Computed values

When an O atom (bonded to 1 In, 1 Ga and 2 Zn at 1.90 to 2.17 Å) in a-InGaZnO₄ (low density, 4.75 g/cc) (non-defective cell, melt-quench realization 8) is calculated with LAK on r2SCAN geometries (remark: such values missed their lab check; a learned potential made the glass; the sign means little, as η is near 1), the ¹⁷O quadrupolar coupling constant C_Q is -2.01 MHz.